compound, space group, case, method, remark, result
full-Heusler HfNi2Sn, Fm-3m, -, r2SCAN+rVV10, -, density of states within about 0.4 eV of the Fermi level 0.518 states/eV per atom
Al₂GeTe(110) surface, #122, 19.0-Å-thick slab, MS-PBEl, doubtful: it includes the strain energy of another functional's geometry, surface energy 0.63 J/m2
Cu₄Ge₄Ta₅(101) surface, #87, 6.9-Å-thick slab, r²SCAN, -, surface energy 2.28 J/m2
Nb4InC2Se, P-6m2, "(11-20) surface, 6.5 Å film", HSE06, -, work function 3.88 eV